DFT results

GGA-PBEsol run on α-quartz SiO₂(0001) covered with geminal silanols at a density of 9.7 nm⁻², band of the symmetric Si-O stretch of OH bonded to Si (2 modes per cell) at the reacting site before the step O-H* + HfCl4 → O-HfCl3* + HCl, 1.4 nm² cell (remark: such values missed their lab check in r2SCAN+rVV10; less sure, as it couples to atoms that were held) finished: intensity-weighted centroid of the harmonic frequencies = 861 cm-1
HSE06 at r2SCAN's lattice run on diamond cubic silicon, B-Co pair (B_Si–Coᵢ), charge 0, C3v symmetry, local vibrational mode: the highest of 2, mainly a stretch of Si-B finished: harmonic wavenumber for a supercell of 64 lattice sites with single-k-point sampling = 644 cm-1
GGA-PBEsol run on β-Si₃N₄(0001) (OH: 6.0 nm⁻², NH: 6.0 nm⁻²), band of the Si-O stretch of OH bonded to Si (one mode per cell) at the reacting site after the step O-H* + SiMe3(NMe2) → O-SiMe3* + HNMe2, 1.5 nm² cell (remark: such values missed their lab check in r2SCAN+rVV10; the product may have lower forms) finished: vibrational frequency in the harmonic approximation = 906 cm-1